Simulation summary

formula & symmetry & system & method & remark & isotropic component of the germanium-73 hyperfine tensor [MHz] & uniaxial part (A∥ − A$_{iso}$)/2 of the Ge-73 hyperfine tensor [MHz] \\
\hline
diamond-cubic Ge & Fd-3m & N on Ge's site next to Si on Ge's site, at the measured lattice, charge 0, spin 1/2, about Cs symmetry, nucleus: Ge with 4 Ge at 2.45 Å, 6.17 Å from the atom with the most spin, mean of 2 alike & r²SCAN on HSE06 geometries & the isotropic part lacks core polarization & -8.39 & -1.13 \\
rutile GeO$_2$ & - & Os on the Ge site ($\mathrm{Os_{Ge}}$), charge 0, spin 1, about D2h symmetry, nucleus: Ge with 6 O at 1.86 to 1.91 Å, 3.46 Å from the atom with the most spin, mean of 4 alike & r²SCAN on HSE06 geometries & the isotropic part lacks core polarization & -3.94 & -0.21 \\